L21 Ni$_2$FeGa(110) slab by r2SCAN meta-GGA -> surface energy per unit area 1.71 J m⁻²
HfTaOs$_4$Al$_2$(112) slab in P4/mmm by r2SCAN meta-GGA -> surface energy per unit area 2.84 J m⁻²
ZnSiN$_2$(10$\bar{1}$4) slab in R$\bar{3}$m by r2SCAN meta-GGA -> surface energy per unit area 0.64 J m⁻²
MnFeCo2 in Fm-3m, (110) surface by r2SCAN meta-GGA -> surface energy per unit area 2.58 J m⁻²
Zr$_6$O$_2$N(120) slab in Pnnm by r2SCAN meta-GGA -> surface energy per unit area 1.82 J m⁻²
La2CuAlO6 in R32, (11-20) surface by r2SCAN meta-GGA -> surface energy per unit area 1.37 J m⁻²
Ta$_3$Fe$_3$BiSb$_2$(10$\bar{1}$2) slab in P3m1, spin-restricted by r2SCAN meta-GGA (remark: may be polar) -> surface energy per unit area 2.13 J m⁻²
Ti$_5$VN$_8$(100) slab in F$\bar{4}$3m by r2SCAN meta-GGA -> surface energy per unit area 0.93 J m⁻²
Zr$_3$RuO(001) slab in Cmcm by r2SCAN meta-GGA -> surface energy per unit area 1.74 J m⁻²
CsHgTeO$_3$(01$\bar{1}$2) slab in R$\bar{3}$m by r2SCAN meta-GGA -> surface energy per unit area 0.22 J m⁻²
LiLa$_3$HfTiO$_9$(001) slab in P1 by r2SCAN meta-GGA -> surface energy per unit area 1.29 J m⁻²
Au$_3$AsSe$_4$(103) slab in I$\bar{4}$2m by r2SCAN+D4 (remark: perhaps lowered by a distortion) -> surface energy per unit area 0.13 J m⁻²
CdIn$_2$SnBi$_4$(103) slab in I$\bar{4}$2m by r2SCAN+rVV10 -> surface energy per unit area 0.49 J m⁻²
Ti3CrCo6Si2 in P3m1, (10-12) surface by r2SCAN meta-GGA -> surface energy per unit area 2.47 J m⁻²
Zr$_3$B$_2$P$_8$O$_{24}$F$_{10}$(100) slab in P$\bar{1}$ by r2SCAN+rVV10 -> surface energy per unit area 0.09 J m⁻²
Mn$_4$Ir$_3$Al$_4$(103) slab in P4/mmm by r2SCAN meta-GGA -> surface energy per unit area 2.07 J m⁻²
CdPo(10$\bar{1}$0) slab in P6$_3$mc by r2SCAN meta-GGA -> surface energy per unit area 0.18 J m⁻²
Cu3PSe4 in Pmn21, (120) surface by r2SCAN meta-GGA -> surface energy per unit area 0.22 J m⁻²
Mn$_3$Rh$_4$Ge(10$\bar{1}$1) slab in R$\bar{3}$m by r2SCAN meta-GGA -> surface energy per unit area 1.52 J m⁻²
Cs$_8$CrO$_5$(N$_3$)$_3$F(100) slab in P1, spin-restricted by r2SCAN+rVV10 (remark: perhaps lowered by a distortion) -> surface energy per unit area 0.27 J m⁻²
KP(101) slab in P2$_1$2$_1$2$_1$ by r2SCAN+rVV10 -> surface energy per unit area 0.33 J m⁻²
Mn3Si in Pm-3m, (211) surface by r2SCAN meta-GGA -> surface energy per unit area 1.98 J m⁻²
Zn$_4$Ge$_4$SbAs$_7$(311) slab in F$\bar{4}$3m by r2SCAN meta-GGA -> surface energy per unit area 0.51 J m⁻²
Mo$_3$N$_{20}$(112) slab in I4$_1$/amd by r2SCAN meta-GGA -> surface energy per unit area 0.21 J m⁻²